Computed values

Formula	Symmetry	Case	Functional	Remark	Result
ordered In0.25Al0.75P0.5As0.5	P3m1, No. 156	sulfur at the phosphorus position (S(P)) (next to 1 Al and 3 In), 1 out of 18	r²SCAN+rVV10	doubtful	net spin magnetic moment per cell 0.474 μ_B; max. atomic spin moment ms 0.007 μ_B
B20 CoSi	-	titanium at the cobalt position (Ti(Co)), 1 out of 16	PBEsol+SOC	doubtful: the moment doesn't fit the electron count, so bands are partly filled on this k-mesh	net spin magnetic moment per cell 2.173 μ_B; max. atomic spin moment ms 0.481 μ_B; largest orbital moment magnitude on any atom 0.006 μ_B